Crystal  Space group  Functional  Result
Al4B2N4AsP  Cm  TASK  hole effective mass m_h* harmonically averaged over directions 0.371 m₀
Ti4WCo3  P4/mmm  GGA-PBEsol  density of states within about 0.2 eV of the Fermi energy 0.961 states/eV per atom; shear modulus (VRH average) 57.44 GPa; VRH Young's modulus 156.9 GPa; c11 258.3 GPa; c12 200.0 GPa; c13 130.8 GPa